## amorphous GeSe2, reaction Se-Se + HBr → Se-Br + H-Se of one molecule with one Se-Se bond, at one 2.34 Å bond picked as typical, with the attacked Se bonded to 1 Se and 1 Ge, and the leaving Se to 1 Se and 1 Ge at an angle of 102° to the bond, in the product
r2SCAN+rVV10 results
remark: a learned potential made the glass; the attacked bond doesn't fully break
separation between the attacked Se and the departing Se: 2.67 angstrom
distance between the attacked Se and the Br of the molecule: 2.49 angstrom
distance between the Br of the molecule and the transferred H: 5.45 angstrom
d(Se_leaving–H_transferred): 1.48 angstrom